Calculated properties

Task: estimate the LDA result for Li₆O₂ClBr (P4/mmm) (biaxially strained by -2% in the (001) plane) (remark: without LO-TO splitting).
Answer: highest zone-center phonon frequency 619 cm⁻¹

Task: estimate the revPBE result for TaMo₂WAs₆ (Cm) (uniaxially strained by +3% along [010]).
Answer: theoretical band gap 0.00 eV

Task: estimate the PBE result for RuPtCu₂Al₈ (C2) (biaxially strained by -0.5% in the (001) plane).
Answer: density of states within about 0.4 eV of the Fermi level 0.452 states/eV per atom, energy relative to the unstrained cell 0.332 meV/atom and mean in-plane stress, positive in tension -0.621 GPa

Task: estimate the r2SCAN result for a two-dimensional structure of TaSnTe₄ (+3% equibiaxial in-plane strain).
Answer: density of states within about 0.2 eV of the Fermi level 0.394 states/eV per atom, energy relative to the unstrained cell 15.05 meV/atom and mean in-plane stress, positive in tension 1.571 N/m

Q: What does r2SCAN+rVV10 give for InAuO (Pma2)?
A: The density of states within about 0.4 eV of the Fermi level is 0.154 states/eV per atom.

Task: estimate the HSE06 result for SrPbTiSnO₆ (P4mm) (cell parameters taken from BaSrTiSnO₆).
Answer: theoretical band gap 3.22 eV

Q: What does PBE+D3(BJ) give for wurtzite ZnSe (P6₃mc)?
A: The elastic constant C33 is 120.8 GPa, the elastic constant C44 is 22.00 GPa, the Poisson's ratio (Hill average) is 0.315, the longitudinal speed of sound in a polycrystal is 4.333 km/s, the transverse speed of sound in a polycrystal is 2.250 km/s and the elastic Debye temperature is 264.2 K.
In the lab, ZnSe (F-43m) shows a Poisson's ratio of 0.28 (polycrystal, CVD), a longitudinal speed of sound of 4.58 km/s and a transverse speed of sound of 2.46 km/s. In the lab, ZnSe (cubic, F-43m) shows a Debye temperature of 273 K (300 K).

Task: estimate the PBEsol result for CaLa2ZrO6 (P21/c).
Answer: density 5.854 g/cm³, mean distance to the nearest neighbour 2.167 Å, lattice constant a 5.758 Å, lattice constant b 5.982 Å, lattice constant c 10.10 Å and β of the conventional cell 124.5 °

Q: What does PBE+U give for BaB2MnO6 (R-3c)?
A: The theoretical gap between filled and empty bands at the mesh's k-points, which can be wider than the band gap (0 if under 0.1 eV) is 1.59 eV.

Task: estimate the rVV10 result for ScB₅N₆ (P-6m2).
Answer: density 2.481 g/cm³, mean distance to the nearest neighbour 1.596 Å, lattice constant a 2.765 Å, lattice constant c 18.51 Å and mean distance from the Sc site to its 3 nearest neighbours 1.596 Å

Task: estimate the PBE+D3(BJ) result for Mo₄S₅Se₃ (Cm).
Answer: lattice constant a 25.25 Å, lattice constant b 3.196 Å, lattice constant c 5.532 Å, density 5.954 g/cm³, mean distance to the nearest neighbour 2.431 Å and β of the conventional cell 102.6 °

Q: What does PBE give for NdCoAs (Pnma)?
A: The volume is 18.9 Å³ per atom.